Computed values

- interstitial F at the (112)[1-10] symmetric tilt grain boundary in C11b MoSi2, one solute atom per 0.82 nm²: DFT-PBEsol (remark: not checked against measurements) segregation energy from an interstitial site in bulk MoSi2 (negative if bound) (most stable site) -3.38 eV